Computed values

wurtzite Al0.67Sc0.33N alloyed with B at 16.7% of the cation sites, +2% biaxially strained (0001) film, disorder represented by a single Al24Sc16B8N48 SQS, concerted polarization flip through the flat-layered hexagonal structure / LDA / spontaneous polarization (half the charge switched along c) 84.0 μC/cm²
wurtzite GaN alloyed with Sc at 41.7% of cation sites, with Sc filling contiguous (0001) planes in turn, zero stress, Ga28Sc20N48 supercell, homogeneous polarization switching via the layered hexagonal phase / r²SCAN+rVV10 / spontaneous polarization (half the charge switched along c) 117.7 μC/cm² / mean travel of the anions relative to the cations 1.246 Å / effective charge of an anion over its travel -2.96 e
wurtzite GaN alloyed with Sc at 33.3% of the cation sites, +2% biaxially strained (0001) film, disorder represented by a single Ga32Sc16N48 SQS, concerted polarization flip through the flat-layered hexagonal structure / r²SCAN+rVV10 / spontaneous polarization (half the charge switched along c) 105.3 μC/cm² / mean travel of the anions relative to the cations 1.049 Å / effective charge of an anion over its travel -3.12 e
wurtzite GaN alloyed with Sc at 8.33% of the cation sites, -3% biaxially strained (0001) film, disorder represented by a single Ga44Sc4N48 SQS, concerted polarization flip through the flat-layered hexagonal structure / r²SCAN / spontaneous polarization (half the charge switched along c) 142.7 μC/cm²
polar o-phase of Hf0.5Zr0.5O2 (Pca2₁), (111) layer under equibiaxial strain of 0%, one Hf16Zr16O64 special quasi-random cell, domain-wall-free switching with interchange of spacer and polar sublayers / GGA-PBEsol (remark: not checked against measurements) / spontaneous polarization (half the charge switched along c) 54.5 μC/cm²
wz-AlN with B on 25% of all cation sites, ordered into alternate cation layers along c, zero stress, Al36B12N48 supercell, homogeneous polarization switching via the layered hexagonal phase / r²SCAN / spontaneous polarization (half the charge switched along c) 150.1 μC/cm²
wurtzite AlN alloyed with Gd at 16.7% of the cation sites, -1% biaxially strained (0001) film, disorder represented by a single Al40Gd8N48 SQS, concerted polarization flip through the flat-layered hexagonal structure / LDA / spontaneous polarization (half the charge switched along c) 127.5 μC/cm²
Al0.75Sc0.25N (wurtzite, compensated vacancies, cation sites 4.17% vacant, N sites 4.17% vacant), stress-free, one Al34Sc12N46 SQS, homogeneous ferroelectric reversal along the path through the layered-hexagonal nonpolar reference / GGA-PBEsol / spontaneous polarization (half the charge switched along c) 93.3 μC/cm²
wurtzite AlN alloyed with B at 4.17% of the cation sites, stress-free, one Al46B2N48 SQS, homogeneous ferroelectric reversal along the path through the layered-hexagonal nonpolar reference / r²SCAN / spontaneous polarization (half the charge switched along c) 136.9 μC/cm²
wurtzite AlN with Gd on 33.3% of the cation sites, (0001) film at +1% biaxial strain, one quasi-random Al32Gd16N48 cell, uniform polarization reversal through the layered hexagonal structure / r²SCAN / spontaneous polarization (half the charge switched along c) 102.9 μC/cm²
wurtzite AlN doped with 25% Sc on the cation sites, with the dopants aligned in continuous columns along the c axis, zero stress, Al36Sc12N48 supercell, homogeneous polarization switching via the layered hexagonal phase / r²SCAN+rVV10 / spontaneous polarization (half the charge switched along c) 116.6 μC/cm² / mean travel of the anions relative to the cations 1.091 Å / effective charge of an anion over its travel -2.99 e
wurtzite Al0.67Sc0.33N with Mg on 12.5% of the cation sites and compensating vacancies on 4.17% of the N sites, stress-free, one Al26Sc16Mg6N46 SQS, homogeneous ferroelectric reversal along the path through the layered-hexagonal nonpolar reference / r²SCAN+rVV10 / spontaneous polarization (half the charge switched along c) 80.8 μC/cm² / mean travel of the anions relative to the cations 0.804 Å / effective charge of an anion over its travel -3.08 e
wurtzite GaN with Zn on 18.8% of the cation sites and compensating vacancies on 6.25% of the N sites, stress-free, one Ga39Zn9N45 SQS, homogeneous ferroelectric reversal along the path through the layered-hexagonal nonpolar reference / GGA-PBEsol / spontaneous polarization (half the charge switched along c) 119.4 μC/cm²
wurtzite GaN with B on 16.7% of the cation sites, (0001) film at +1% biaxial strain, one quasi-random Ga40B8N48 cell, uniform polarization reversal through the layered hexagonal structure / r²SCAN+rVV10 / spontaneous polarization (half the charge switched along c) 139.9 μC/cm² / mean travel of the anions relative to the cations 1.214 Å / effective charge of an anion over its travel -2.99 e
wurtzite ZnO alloyed with Mg at 66.7% of the cation sites, -3% biaxially strained (0001) film, disorder represented by a single Mg32Zn16O48 SQS, concerted polarization flip through the flat-layered hexagonal structure / GGA-PBEsol / spontaneous polarization (half the charge switched along c) 91.8 μC/cm²
wurtzite GaN alloyed with Sc at 50% of the cation sites, -1% biaxially strained (0001) film, disorder represented by a single Ga24Sc24N48 SQS, concerted polarization flip through the flat-layered hexagonal structure / r²SCAN / spontaneous polarization (half the charge switched along c) 109.6 μC/cm²
wurtzite AlN alloyed with B at 4.17% of the cation sites, +2% biaxially strained (0001) film, disorder represented by a single Al46B2N48 SQS, concerted polarization flip through the flat-layered hexagonal structure / r²SCAN / spontaneous polarization (half the charge switched along c) 127.8 μC/cm²
wurtzite Al0.67Sc0.33N with B on 8.33% of the cation sites, (0001) film at -3% biaxial strain, one quasi-random Al28Sc16B4N48 cell, uniform polarization reversal through the layered hexagonal structure / r²SCAN+rVV10 / spontaneous polarization (half the charge switched along c) 118.4 μC/cm² / mean travel of the anions relative to the cations 1.105 Å / effective charge of an anion over its travel -2.92 e
wurtzite GaN alloyed with Sc at 25% of the cation sites, -2% biaxially strained (0001) film, disorder represented by a single Ga36Sc12N48 SQS, concerted polarization flip through the flat-layered hexagonal structure / r²SCAN / spontaneous polarization (half the charge switched along c) 130.3 μC/cm²
wurtzite Al0.75Sc0.25N with substitutional Mg (2.08% of cations) and substitutional O (2.08% of anions), stress-free, one Al35Sc12MgN47O SQS, homogeneous ferroelectric reversal along the path through the layered-hexagonal nonpolar reference / LDA / spontaneous polarization (half the charge switched along c) 115.9 μC/cm²
wurtzite AlN alloyed with B at 8.33% of the cation sites, +3% biaxially strained (0001) film, disorder represented by a single Al44B4N48 SQS, concerted polarization flip through the flat-layered hexagonal structure / LDA / spontaneous polarization (half the charge switched along c) 124.8 μC/cm²
wurtzite-phase GaN, film orientation (0001), biaxial strain +2%, switching path: uniform, via layered hexagonal / GGA-PBEsol / spontaneous polarization (half the charge switched along c) 126.3 μC/cm²